Computed values

With HSE12s, we obtain for YSc3O6 (R-3, rhombohedral) a calculated bandgap of 6.3 eV.
With DFT (r2SCAN), we obtain for Ba2SrWO6 (C2/m, monoclinic) a calculated bandgap of 3.3 eV.
With DFT-LDA, we obtain for C16H10ZnN4S4 (C2, monoclinic) (+1% equibiaxial strain in (010)) a calculated bandgap of 2.6 eV.
Experimentally, unstrained ZnTe (cubic, F-43m) has a band gap of 2.2 eV (298 K). With DFT (PBEsol), we obtain for ZnTe (P6_3mc, hexagonal) (+2% equibiaxial strain in (0001)) a calculated bandgap of 1.1 eV.
With PBEsol+DMFT, we obtain for MnRh5Ag2 (I4/mmm, tetragonal) (constrained to the MnRh5Cu2 lattice) a calculated bandgap of 0.0 eV.
Calculations on WMoRuIr5 (Pmm2, orthorhombic) with hybrid DFT (HSE06) yield a calculated bandgap of 0.0 eV.
Calculations on AgAuS2 (C2/m, monoclinic) with r²SCAN+rVV10 yield a calculated bandgap of 0.0 eV.
Measurements on Ga0.5In0.5As (alloy) find a band gap of 0.8 eV (polycrystal, 100 K, direct, n = 5e16 to 2.5e18 cm-3, photoconductivity). Calculations on InGaAs2 (R-3m) (-0.75% biaxial strain in the (11-20) plane) with hybrid DFT (HSE06) yield a calculated bandgap of 0.0 eV.
Calculations on HfAu5 (Cmmm) with r²SCAN-L yield a calculated bandgap of 0.0 eV.
Calculations on Zr6CoSe2 (P-62m, hexagonal) with optPBE-vdW yield a calculated bandgap of 0.0 eV.
Calculations on AlW8 (I4/mmm, tetragonal) with OFR2 yield a calculated bandgap of 0.0 eV.
Calculations on Hf2TaS5Te (P3m1) (+1.6% biaxial strain in the (0001) plane) with HSE06+D3(BJ) yield a calculated bandgap of 0.0 eV.
With DFT (PBEsol), we obtain for Ti2TaAl (P4/mmm, tetragonal) a calculated bandgap of 0.0 eV.
With PBEsol+SOC, we obtain for BaSrCeFeO6 (F-43m, cubic) a calculated bandgap of 0.0 eV.
Calculations on ZnAuAlTe4 (I-4, tetragonal) with DFT-LDA yield a calculated bandgap of 0.0 eV.
With r²SCAN+D4, we obtain for TeAs2 (P-3m1) (at 1.5 GPa) a calculated bandgap of 0.0 eV.
Calculations on GeAs4STe6 (P-3m1) with hybrid DFT (HSE06) yield a calculated bandgap of 0.5 eV.
Calculations on Ta3NbMo2 (I4/mmm) (I4/mmm order with 67% unlike pairs) with TM yield a calculated bandgap of 0.0 eV.
With GLLB-SC, we obtain for Mg2ZnS2Te (Cmc21) a calculated bandgap of 4.5 eV.
With DFT (r2SCAN), we obtain for Cd2MgSe3 (Immm) (on the lattice of Ca2MgSe3) a calculated bandgap of 0.4 eV.
Calculations on IrRhZnAl (F-43m, cubic) with mTASK yield a calculated bandgap of 0.0 eV.
Calculations on Nb6Mo (C2/m, monoclinic) with DFT-LDA yield a calculated bandgap of 0.0 eV.
As measured, unstrained CuGaS2 (chalcopyrite, I-42d) has a band gap of 2.43 eV (direct). Calculations on chalcopyrite CuGaS2 (-3.6% equibiaxial strain in (110)) with MS1 yield a calculated bandgap of 1.4 eV.
Calculations on WRh2Co (Cmcm) with AM05 yield a calculated bandgap of 0.0 eV.